{"formula": "TaNbPt₂", "sg": "No. 12", "case": "+0.8% biaxial strain parallel to (001)", "xc": "DFT (LDA)", "density of states within about 0.2 eV of the Fermi level [states/eV per atom]": 0.824}
{"formula": "MgTiAuCu", "sg": "No. 216", "case": "constrained to the MgTiAuAg lattice", "xc": "rVV10", "density of states within about 0.2 eV of the Fermi level [states/eV per atom]": 0.682, "mean Fermi velocity [10⁵ m/s]": 3.391}
{"formula": "RuPt", "sg": "No. 123", "case": "+6.75% shear, axes [100] and [001]", "xc": "GAM", "density of states within about 0.2 eV of the Fermi level [states/eV per atom]": 1.616, "mean Fermi velocity [10⁵ m/s]": 4.088, "energy relative to the unstrained cell [meV/atom]": 44.67, "shear stress [GPa]": 14.28}
{"formula": "LaTi₂Ir₂", "sg": "No. 139", "xc": "DFT-HSE06", "density of states within about 0.2 eV of the Fermi level [states/eV per atom]": 0.831}
{"formula": "Ti₃Pd₅", "sg": "No. 123", "case": "-1.5% biaxial strain parallel to (001)", "xc": "DFT-HSE06", "density of states within about 0.2 eV of the Fermi level [states/eV per atom]": 0.420, "energy relative to the unstrained cell [meV/atom]": 5.542, "mean in-plane stress, positive in tension [GPa]": -3.880}
{"formula": "V₅Si", "sg": "No. 166", "xc": "DFT-PBEsol", "remark": "doubtful: the cells may differ in a second way, such as a distortion that only some of them made, so their differences needn't come from the stated change", "density of states within about 0.2 eV of the Fermi level [states/eV per atom]": 0.917}
{"formula": "Fe₇Pd", "sg": "No. 166", "xc": "PBEsol+SOC", "density of states within about 0.2 eV of the Fermi level [states/eV per atom]": 0.777, "largest spin moment on one atom [μB]": 2.774, "largest orbital moment on one atom, in size [μB]": 0.058}
{"formula": "MgTi₂Rh₃", "sg": "No. 123", "xc": "OFR2", "density of states within about 0.2 eV of the Fermi level [states/eV per atom]": 0.740}
{"formula": "LaYC4", "sg": "Cmmm", "xc": "HSEsol", "density of states within about 0.2 eV of the Fermi level [states/eV per atom]": 0.244}
{"formula": "Sc₃Au₂Zn", "sg": "No. 123", "xc": "DFT-HSE06", "density of states within about 0.2 eV of the Fermi level [states/eV per atom]": 0.474, "shear modulus (Hill average) [GPa]": 41.90, "Young's modulus (Hill average) [GPa]": 109.4, "elastic constant C11 [GPa]": 136.4, "elastic constant C12 [GPa]": 82.71, "elastic constant C13 [GPa]": 78.86}
{"formula": "Cu₃O", "sg": "No. 162", "case": "pressure: 6 GPa", "xc": "r²SCAN-L", "density of states within about 0.2 eV of the Fermi level [states/eV per atom]": 0.221}
{"formula": "Ta2Ti2GeSi", "sg": "P4mm", "xc": "DFT-PBEsol", "density of states within about 0.2 eV of the Fermi level [states/eV per atom]": 0.563}
{"formula": "CaHfGa", "sg": "No. 129", "xc": "HSE12s+SOC", "density of states within about 0.2 eV of the Fermi level [states/eV per atom]": 0.415}
{"formula": "In₂AsN", "sg": "No. 123", "case": "pressure: 8 GPa", "xc": "WC", "density of states within about 0.2 eV of the Fermi level [states/eV per atom]": 0.402, "mean Fermi velocity [10⁵ m/s]": 5.650}
{"formula": "ScCoSi", "sg": "P4/nmm", "case": "on the lattice of LuCoSi", "xc": "PBEsol+SOC", "density of states within about 0.2 eV of the Fermi level [states/eV per atom]": 0.727}
{"formula": "TaMo₅", "sg": "No. 10", "xc": "r²SCAN+SOC", "density of states within about 0.2 eV of the Fermi level [states/eV per atom]": 0.469}
{"formula": "Mo₂B₃", "sg": "No. 44", "xc": "r²SCAN-L", "density of states within about 0.2 eV of the Fermi level [states/eV per atom]": 0.341}
{"formula": "Sc₂N", "sg": "No. 166", "xc": "LDA (VWN)", "density of states within about 0.2 eV of the Fermi level [states/eV per atom]": 0.705, "mean Fermi velocity [10⁵ m/s]": 2.910}
{"formula": "Sn₂Ge₅C", "sg": "No. 35", "case": "+1.6% biaxial strain parallel to (100)", "xc": "DFT-HSE06", "density of states within about 0.2 eV of the Fermi level [states/eV per atom]": 0.085, "energy relative to the unstrained cell [meV/atom]": 5.643, "mean in-plane stress, positive in tension [GPa]": 2.481}
{"formula": "Pt₄Ta₃Nb", "sg": "No. 139", "case": "constrained to the Pt₄NbV₃ lattice", "xc": "DFT-PBEsol", "density of states within about 0.2 eV of the Fermi level [states/eV per atom]": 0.483}
{"formula": "ScNbCo₄", "sg": "No. 216", "case": "+2% biaxial strain parallel to (110)", "xc": "rMS-RPBEl", "density of states within about 0.2 eV of the Fermi level [states/eV per atom]": 1.309, "energy relative to the unstrained cell [meV/atom]": 10.71, "mean in-plane stress, positive in tension [GPa]": 6.687}
{"formula": "orthorhombic RuB₂", "case": "+0.5% biaxial strain parallel to (100)", "xc": "vdW-DF3-opt1", "density of states within about 0.2 eV of the Fermi level [states/eV per atom]": 0.211, "energy relative to the unstrained cell [meV/atom]": 0.822, "mean in-plane stress, positive in tension [GPa]": 3.304}
{"formula": "RbPtH2", "sg": "Cmcm", "xc": "PBEsol+SOC", "remark": "doubtful: the k-mesh, or the interpolation on it, may be too coarse", "density of states within about 0.2 eV of the Fermi level [states/eV per atom]": 0.141}
{"formula": "Ni₃In", "sg": "No. 221", "case": "ε = +2.4% along [001], all other strain components zero", "xc": "r²SCAN+rVV10", "density of states within about 0.2 eV of the Fermi level [states/eV per atom]": 0.699, "mean Fermi velocity [10⁵ m/s]": 2.886, "spin polarisation near the Fermi level [%]": -63.23, "largest spin moment on one atom [μB]": 0.374}
{"formula": "TiMoSi₂C₄", "sg": "No. 156", "case": "pressure: 4 GPa", "xc": "PBEsol+SOC", "density of states within about 0.2 eV of the Fermi level [states/eV per atom]": 0.270}
{"formula": "HfTiMo₂Si₄", "sg": "No. 6", "xc": "rev-vdW-DF2", "density of states within about 0.2 eV of the Fermi level [states/eV per atom]": 0.483}
{"formula": "Ga₂Al₃PBi₄", "sg": "No. 160", "case": "constrained to the Ga₂Al₃PSb₄ lattice", "xc": "DFT-r2SCAN", "density of states within about 0.2 eV of the Fermi level [states/eV per atom]": 0.030}
{"formula": "VO", "sg": "P4/nmm", "xc": "DFT-HSE06", "density of states within about 0.2 eV of the Fermi level [states/eV per atom]": 0.471, "mean Fermi velocity [10⁵ m/s]": 5.164}
{"formula": "Ti2ZrZn", "sg": "P4mm", "xc": "DFT-PBEsol", "density of states within about 0.2 eV of the Fermi level [states/eV per atom]": 1.046, "mean Fermi velocity [10⁵ m/s]": 2.479, "shear modulus (Hill average) [GPa]": 42.96, "Young's modulus (Hill average) [GPa]": 114.5, "elastic constant C11 [GPa]": 168.6, "elastic constant C12 [GPa]": 65.53}
{"formula": "Mo6B3C", "sg": "Amm2", "xc": "DFT-PBEsol", "density of states within about 0.2 eV of the Fermi level [states/eV per atom]": 0.495}
{"formula": "TiRh₂Ge₂", "sg": "No. 139", "case": "+3% biaxial strain parallel to (001)", "xc": "TM", "density of states within about 0.2 eV of the Fermi level [states/eV per atom]": 0.700}
{"formula": "CdCu4S4Se", "sg": "R3m", "xc": "DFT-PBEsol", "density of states within about 0.2 eV of the Fermi level [states/eV per atom]": 0.755}